Crystal, Case, Theory, Remark, Result
bare Ru(0001), "reaction Ru(C6H6)(chd) → Ru(chd)* + C6H6* (Ru(C6H6)(chd) = (benzene)(1,3-cyclohexadiene)ruthenium) at a full inhibitor layer of acetic acid (bound by AcOH → C2H3O2* + ½ H2; 7.6 per nm²), 1.57 nm² cell", optB88-vdW//r2SCAN+rVV10, "not checked against measurements; a structure isn't fully relaxed; a surface atom is drawn up, over an unknown barrier; the top may be a constrained point on the way into the layer", "ΔE‡ relative to the separated reactants 5.35 eV; transition-state energy difference between the inhibited and uninhibited surfaces (inhibited − uninhibited, each at its best site) 7.74 eV"
bare W(110) slab, "reaction SiH(NMe2)3 → Si(NMe2)3* + H* (SiH(NMe2)3 = tris(dimethylamino)silane) at a full inhibitor layer of aniline (bound by aniline → C6H6N* + ½ H2; 2.0 per nm²), 1.48 nm² surface unit cell", optB88-vdW//r2SCAN+rVV10, not checked against measurements, ΔE‡ relative to the separated reactants -0.32 eV; E(adsorbed products) − E(separated reactants) -0.73 eV
amorphous Al2O3 surface bearing 7.2 OH groups per nm², "reaction O-H* + MoCl5 → O-MoCl4* + HCl at a full inhibitor layer of methanesulfonic acid (bound by MeSO3H + OH* → CH3SO3* + H2O; 3.6 per nm²), 1.11 nm² surface unit cell", optB88-vdW//r2SCAN+rVV10, "not checked against measurements; a surface atom is drawn up, over an unknown barrier; an unconfirmed saddle; one patch of a glass that a learned potential made; other bonds change too; the slab has a lower form", "ΔE‡ relative to the separated reactants 0.63 eV; transition-state energy relative to the adsorbed state 1.78 eV; transition-state energy difference between the inhibited and uninhibited surfaces (inhibited − uninhibited, each at its best site) 1.86 eV"
"amorphous SiO2 with a methylated surface, used as a model of SiOCH, having 2.8 Si-CH3 and 1.4 OH per square nanometer", "reaction C-H* + RuO4 → C-(RuO4·H)* at a full inhibitor layer of HCOOH (bound by HCOOH + OH* → CHO2* + H2O; 1.4 per nm²), less one molecule per cell,, 1.45 nm² surface unit cell", HSE06-D3(BJ)//r2SCAN+rVV10, not checked against measurements; one patch of a glass that a learned potential made; the slab may have a lower form, "ΔE‡ relative to the separated reactants 0.63 eV; transition-state energy relative to the adsorbed state 1.27 eV; transition-state energy difference between the inhibited and uninhibited surfaces (inhibited − uninhibited, each at its best site) 0.03 eV; E(adsorbed products) − E(separated reactants) -1.73 eV"
a-Si3N4 slab terminated by NH2 (4.3 nm⁻²) and NH (4.3 nm⁻²), "reaction N-H* + HfCl4 → N-HfCl3* + HCl at a full inhibitor layer of benzenethiol (bound by PhSH + NH2* → C6H5S* + NH3; 3.4 per nm²), less one molecule per cell,, 1.16 nm² surface unit cell", optB88-vdW//r2SCAN+rVV10, not checked against measurements; its edge-sharing tetrahedra may be unusually reactive; one patch of a glass that a learned potential made; the slab has a lower form, "ΔE‡ relative to the separated reactants 0.11 eV; transition-state energy relative to the adsorbed state 1.49 eV; transition-state energy difference between the inhibited and uninhibited surfaces (inhibited − uninhibited, each at its best site) 1.33 eV; E(adsorbed products) − E(separated reactants) -0.42 eV; energy of the separated products relative to the separated reactants 0.06 eV"
bare TiN(100) surface, "reaction WCl5 → WCl4* + Cl* at a full inhibitor layer of acetic acid (bound by AcOH → C2H3O2* + ½ H2; 5.6 per nm²), 1.78 nm² surface unit cell", rev-vdW-DF2//r2SCAN+rVV10, not checked against measurements; a higher saddle may lie on the way, "ΔE‡ relative to the separated reactants 1.85 eV; transition-state energy difference between the inhibited and uninhibited surfaces (inhibited − uninhibited, each at its best site) 6.10 eV"